| Compound | Symmetry | Theory | Average Ta-site bond length (6 nearest neighbors) [angstrom] |
|---|---|---|---|
| monoclinic HfTaPt$_2$S$_8$ | P2/m | rev-vdW-DF2 | 2.481 |